Calculated properties

[DFT (PBEsol)] AlN (wurtzite), Zn content 8.33% and Sn content 8.33% of cation sites, unstressed, disorder represented by a single Al₄₀Zn₄Sn₄N₄₈ quasirandom cell (remark: the same calculation in HSE06 missed its lab check): calculated band gap (counting any defect levels) = 2.1 eV
[r2SCAN molecular dynamics] clean monoclinic HfO₂(-111) surface, one impact of a neutral 35 eV Ar atom, incident along the normal, aimed at a point 0.1 Å from the middle of the widest gap between the top atoms, on a line that passes 0.30 Å from O 2.0 Å below the top and 1.78 Å from Hf 1.5 Å below the top, slab at 0 K, depths below the host's highest atom, negative above it (remark: one trajectory, not a mean): depth of the projectile (at 1 fs) = -2.57 Å, depth of the projectile (at 6 fs) = -1.92 Å, depth of the projectile (at 11 fs) = -1.27 Å, depth of the projectile (at 16.1 fs) = -0.62 Å, depth of the projectile (at 21.3 fs) = 0.02 Å, depth of the projectile (at 27.4 fs) = 0.66 Å